## α-molybdenum diboride, Lu_Mo, 25% Lu doping
HSE06 results
mean density of states in a window of roughly ±0.4 eV centred on EF: 0.296 states/eV per atom